Computed values

r²SCAN predicts that Ga6InP7 (R3m) has an atomic volume of 21 Å³ per atom.
GGA-PBEsol gives Pb6Se3S2 (C2/m) an atomic volume of 28 Å³ per atom.